Computed values

r2SCAN meta-GGA gives I bound to the Ti vacancy in TiSi2 [Fddd, no. 70] (4 Ti and 10 Si around I, with one Si hop giving V_Si + Si_Ti) a shortest I-Ti distance of 2.66 Å, a shortest I-Si distance of 2.81 Å and a distance of I from the nearest ideal Si site (a vacated one) of 0.10 Å.